First-principles data

| Formula | System | Method | Distance between the Cu-Cu neighbours that the load stretches most (at 0% strain) [Å] | Radius of the largest void, to the nearest nucleus (at 0% strain) [Å] |
|---|---|---|---|---|
| substitutionally Sc-doped Σ5 (310)[001] symmetric tilt GB in fcc Cu | one Sc atom per 0.20 nm² of boundary, pulled along its normal at 0 K with the lateral lattice held, 40-site bicrystal 3.6 Å across at its narrowest with boundaries 12 Å apart, strain counted from the clean bicrystal's length | DFT (r2SCAN) | 2.45 | 2.0 |